DFT results

atomic H adsorbed on Rh(111) precovered with 2.0 CH2CHCH2 per nm², 1.01 nm² cell / optB88-vdW//rev-vdW-DF2 (remark: the same calculation in rev-vdW-DF2 missed its lab check on clean surfaces) / formation energy relative to H₂(g): -0.45 eV / weakening of adsorption relative to the clean surface (positive if weaker): 0.01 eV
the reaction SiHCl2* → SiHCl* + Cl* on Ni-terminated δ-Ni2Si(100) (axes b < a < c) / r2SCAN+rVV10//rev-vdW-DF2 (remark: the same calculation in rev-vdW-DF2 missed its lab check) / ETS − EIS, with the adsorbed reactant as initial state: 0.26 eV